DFT results

r2SCAN meta-GGA gives InCo4Pa (F-43m) a maximum local magnetic moment of 1.34 Bohr magnetons, a magnetisation μ0M of 0.54 T and a Fermi-level spin polarization magnitude of 39 %.

r2SCAN+U+rVV10 predicts that Re2MnNi4As4TeO26 (P3) (remark: the magnetic order is undecided) has a maximum local magnetic moment of 2.50 Bohr magnetons, a magnetisation μ0M of 0.08 T and a lowest energy among non-FM spin configurations, referenced to FM of -4.8 meV per magnetic atom.